Calculations on the reaction C2H4(g) → C2H4* (addition to dangling bonds; one C atom bonds to each site) at the two atoms of one dimer (bare C and bare C) on otherwise H-covered diamond(001)-2×1 (1.01 nm² cell) with rev-vdW-DF2//r2SCAN+rVV10 (remark: r2SCAN+rVV10 missed its lab check on barriers) yield an activation barrier (from the adsorbed state) of 1.57 eV, a transition-state energy (relative to the separated reactants) of 1.38 eV, a reverse barrier of 4.38 eV and an overall barrier (largest rise from any state to a later one) of 1.57 eV.